DFT results

Formula  Space group  System  Theory  Work function φ [eV]  expt.
SnTiS2Se2  P2/m  2D form, 2 layers  r²SCAN+rVV10  6.14  -
rocksalt ZrN(110)  Fm-3m  4.8 Å film  DFT (r2SCAN)  3.04  ZrN (Fm-3m): work function 3.9 eV